Computed values

Compound, Space group, Case, Method, Remark, Result
WRuNi2, I4/mmm, -, DFT (PBEsol), -, ΔE_f 0.0 eV atom⁻¹
Ba3Ge3PbSn2Sr3, #5, -, PET-OMAD-S (machine-learned potential), -, VRH shear modulus G 16.64 GPa; VRH-averaged elastic modulus E 42.11 GPa; largest normal-mode wavenumber at the simulation cell's Brillouin-zone center 167.3 cm^-1; mixing enthalpy with respect to Amm2 BaSrSnGe and Amm2 BaSrPbGe 0.064 meV atom⁻¹; VRH Poisson's ratio 0.266; polycrystalline longitudinal elastic wave velocity v_l 3.068 km/s
AsCoO6Sr, #149, "(11-20) slab, 9.7 Å film", DFT (r2SCAN), -, E_vac − E_CBM 6.5 eV
Hf2MoS5Se5Ti2, #8, -, BEEF-vdW, -, magnetic moment 0.1 μB per atom
Hf3MoRu2, #123, "(110) slab, 6.8 Å film", hybrid DFT (HSE06), doubtful: it includes the strain energy of another functional's geometry, surface energy γ 2.6 J/m²
InGaAsSb, P3m1, "Ti substituting for Ga, 1 in 9", DFT (PBEsol), -, unit cell dimension a 4.316 Å; lattice parameter c 7.093 Å; average distance from the impurity site to the 4 nearest atoms 2.623 Å; atomic volume change ΔΩ/Ω_0 0.614 %
AlHf2N, #166, "(11-20) slab, 7.9 Å film", hybrid DFT (HSE06), -, calculated bandgap energy 0.0 eV
Br3PbTl, #63, "(110) slab, 12.4 Å film", r2SCAN+rVV10, -, E_vac − E_CBM 3.4 eV
orthorhombic potassium metaniobate, -, "S-on-O substitution (5-fold site), 16.7% S", DFT (PBEsol), -, calculated largest E_g near the Fermi energy 0.782 eV; calculated energy of the lowest unoccupied state relative to the highest occupied state 0.782 eV
Al7InN8, #6, "As-on-N substitution (site 5 of 8), 1 in 16", DFT (r2SCAN), -, unit cell dimension a 5.594 Å; b-axis lattice constant 3.212 Å; lattice parameter c 10.35 Å; average distance from the impurity site to the 4 nearest atoms 2.221 Å; atomic volume change ΔΩ/Ω_0 5.671 %
As8Ga9N, #157, -, hybrid DFT (HSE06), -, calculated largest E_g near the Fermi energy 0.401 eV; calculated energy of the lowest unoccupied state relative to the highest occupied state 0.401 eV
Cs3Cu2P2Rb, #6, "neutral Rb-site vacancy, 32-atom cell", hybrid DFT (HSE06), "doubtful: the moment doesn't fit the electron count, so bands are partly filled on this k-mesh", calculated largest E_g near the Fermi energy 1.504 eV; calculated energy of the lowest unoccupied state relative to the highest occupied state 0.000 eV; total magnetization of the cell 0.750 μ_B; largest local spin magnetic moment μ_spin 0.141 μ_B
CaCu2Mg5, #71, "(100) slab, 10.2 Å film", r2SCAN+rVV10, -, work function φ 3.6 eV
BeZn3Se4, I-42m, "(100) surface, 11.0 Å film", DFT (PBEsol), -, surface energy γ 1.1 J/m²
HfInSe2, #160, -, r2SCAN-L, doubtful: it includes the strain energy of another functional's geometry, ΔE_f -1.0 eV atom⁻¹
MnRuSe2, #115, "two-dimensional crystal, 4 layers", rVV10, -, work function φ 4.4 eV
Se5Ta2Te3W2, #1, "neutral Se-site vacancy (site 4 of 5), 24-atom cell", rev-vdW-DF2, -, "near-Fermi-level density of states (DOS, window half-width ≈ 0.4 eV) 0.442 states/eV per atom"
Pd6AlSn2, P-62m, -, SevenNet-0 (machine-learned potential), doubtful: it relaxed to a cell whose proportions differ from the given one's by over 8%, ΔE_f -0.6 eV atom⁻¹
HS2Ta, #160, "two-dimensional crystal, 4 layers", SCAN, doubtful, E_vac − E_CBM 4.2 eV
Cd2HgSeTe2, #156, -, Stillinger-Weber (force field), -, VRH shear modulus G 20.05 GPa; VRH-averaged elastic modulus E 52.45 GPa; elastic stiffness c11 74.80 GPa; elastic stiffness c12 32.55 GPa; elastic stiffness c13 29.57 GPa; elastic stiffness c33 77.36 GPa
LaCo3CuC, P6/mmm, "Ge substituting for C, 1 in 6", DFT (PBEsol), -, energy of substitution 1.8 eV
CdMgTe4Zn2, #156, "(11-20) slab, 11.0 Å film", DFT-LDA, -, VBM depth below vacuum 5.6 eV
N2PSnZr4, #187, "(11-20) slab, 5.0 Å film", DFT (r2SCAN), -, mean nearest-neighbor separation 2.327 Å; film thickness (nucleus to nucleus) 4.003 Å; minimum atomic pair distance r_min 2.094 Å
NbTaW2, #225, "neutral W-on-Ta antisite, 32-atom cell, from the pure elements", BEEF-vdW, doubtful: it includes the strain energy of another functional's geometry, formation enthalpy -0.2 eV
Ge2LaPdZn, #119, -, DFT (PBEsol), -, elastic stiffness c33 171.3 GPa; elastic stiffness c44 45.36 GPa; VRH Poisson's ratio 0.304; polycrystalline longitudinal elastic wave velocity v_l 4.563 km/s; S-wave velocity of the polycrystalline material 2.421 km/s; Debye temperature from elastic constants 302.9 K
Pt6Rh2Ru, #12, -, hybrid DFT (HSE06), doubtful: it includes the strain energy of another functional's geometry, ΔE_f 0.0 eV atom⁻¹
BaCuMg, #129, "(100) slab, 6.5 Å film", DFT (PBEsol), -, "near-Fermi-level density of states (DOS, window half-width ≈ 0.2 eV) 1.100 states/eV per atom"
Cu3N, Pm-3m, "V substituting for Cu, 1 in 24", hybrid DFT (HSE06), doubtful: it includes the strain energy of another functional's geometry, energy of substitution -0.2 eV
Hf4NiSi, #97, -, HISS, -, "near-Fermi-level density of states (DOS, window half-width ≈ 0.4 eV) 0.679 states/eV per atom"
AlPt5, #12, -, rev-vdW-DF2, -, "near-Fermi-level density of states (DOS, window half-width ≈ 0.2 eV) 0.819 states/eV per atom"
AlZn7, #225, "neutral Al-on-Zn antisite (next to 2 Al and 10 Zn), 32-atom cell, Al-rich", DFT (r2SCAN), -, formation enthalpy 0.0 eV
Ga2In2N7Sc3, #160, "As-on-N substitution (site 6 of 7), 14.3% As", hybrid DFT (HSE06), -, calculated energy of the lowest unoccupied state relative to the highest occupied state 0.000 eV